formula	system	functional	remark	core-level B 1s binding energy (from the vacuum level of the adsorbate-free surface, calibrated to one measured line) [eV]
β-Si3N4 (0001) with surface densities of 6.0 nm⁻² for NH2 and 6.0 nm⁻² for NH	B atom (bonded to 3 H, and to N of the surface) of intact adsorbed BH3, surface coverage 0.67 nm⁻²	r²SCAN ΔSCF on r²SCAN+rVV10 geometries	its lab check passed, but had no case like this	192.01